DFT results

Q: What does DFT-r2SCAN give for a neutral Ti vacancy in Ti2CN (R-3m)?
A: The E$_{vac}$ (least electronegative species) is 5.63 eV and the total magnetic moment change ΔM upon vacancy formation is 0.00 μB.